SevenNet-0 (machine-learned potential) predicts that LiCu₂Ag₂Zn₄ [Immm, no. 71] has a volume per atom of 14.7 Å3/atom.

SOGGA gives KPtF₆ [R-3m, no. 166] (remark: doubtful: it includes the strain energy of another functional's geometry) an enthalpy of formation of -1.72 eV/atom.

DFT-r2SCAN gives the (10-11) surface of Mo6Cr7 [R-3m] (8.2 Å film) an E_vac − EF of 4.26 eV.

vdW-DF2 gives an Y_Ba center (site 1 of 2) in Ba₂ZnO₃ [C2/c, no. 15] (substituted fraction x = 1/8) (remark: doubtful: it includes the strain energy of another functional's geometry) a substitution energy E_sub of 0.47 eV.

DFT-PBEsol predicts that a (10-11)-oriented surface of AuAg₄ [R-3m, no. 166] (thickness t = 4.9 Å) has an E_vac − EF of 4.60 eV.

r2SCAN+rVV10 predicts that the (110) surface of Ni3Cu [P4/mmm] (3.5 Å film) has a surface energy of 2.63 J m-2.

DFT-PBEsol predicts that the (10-11) surface of Y4SeS2 [R-3m] (10.0 Å film) has a density of states within about 0.2 eV of the Fermi energy of 0.692 states/eV per atom.

DFT-HSE06 gives AgAs2 [P21/c] a CBM effective mass of 0.20 m_0.

PET-OMat-S (machine-learned potential) predicts that Hg substituting for Cd in Ag2CdSiS4 [Pmn21] (1 in 4) has a substitution energy E_sub of 1.05 eV.

PET-MAD-S 1.6 (machine-learned potential) gives BaAu₂SiS₃Se [P1, no. 1] a GH of 11.35 GPa, a modulus of elasticity (Hill average) of 30.62 GPa and a Hill-averaged Poisson ratio of 0.349.

DFT-r2SCAN predicts that a Ca_Bi× center in BaCaBiBr [R-3m, no. 166] (32-atom supercell) has a mean outward NN displacement Δr around the defect of 0.062 Å and a maximum change in position of a host atom of 0.642 Å.

DFT-PBEsol predicts that the (10-10) surface of Sc2Au3In [P-3m1] (12.3 Å film) has a surface energy of 1.28 J m-2.